Computed values

Crystal	Symmetry	Case	Method	Remark	A_iso(¹⁰³Rh) [MHz]	Anisotropic ¹⁰³Rh hyperfine constant b (A∥ = a + 2b) [MHz]
β-silicon nitride	-	Rh interstitial, charge +1, spin 1, about S6 symmetry, nucleus: Rh with 6 N at 2.46 Å and 6 Si at 2.81 Å, part of the defect and with the most spin	HSE06	transition-metal guests' couplings missed their lab check; the orbital term is left out, and may be large	74.0	8.18
tetragonal strontium titanate	I4/mcm, tetragonal	Rh-for-Ti substitution, charge +1, spin 1, about C1 symmetry, nucleus: Rh with 6 O at 1.86 to 1.99 Å, part of the defect and with the most spin	DD-PBE0 on HSE06 geometries	transition-metal guests' couplings missed their lab check; some of the distortion may be the host's own; the orbital term is left out, and may be large	34.4	-10.3